DFT results

Task: estimate the HSE06+D3 result for tetragonal NdTlTe$_{4}$ (P4/nbm) (remark: 4f levels left out).
Answer: calculated E$_{g}$ 0.6 eV